PBEsol predicts that orthorhombic palladium diselenide (PdSe2) (Pbca, orthorhombic) (+1% uniaxial strain along [100]) has a first-shell Pd bond distance (max.) of 2.591 Å and an average transverse strain of -0.439 %.
r²SCAN gives orthorhombic Ca2NiPdZn (Imm2, orthorhombic) (-1.5% biaxial strain in the (001) plane) a first-shell Pd bond distance (max.) of 2.983 Å and a relative change in the (001) interplanar spacing of 1.461 %.